## SnZnSe2 in R3m, sheet, 1 layer
LDA results
average electron effective mass: 0.40 m0

## Th2SiGe in Pmc21
r2SCAN results
volume: 25.1 Å³/atom

## CoAuAs2S2 in P21, (100) surface, 5.9 Å film
PBEsol results
E_vac − E_CBM: 4.61 eV

## In2GaP2As in Imm2, No. 44, (100) face, 6.2-Å-thick slab
LDA results
ionization potential (IP): 5.35 eV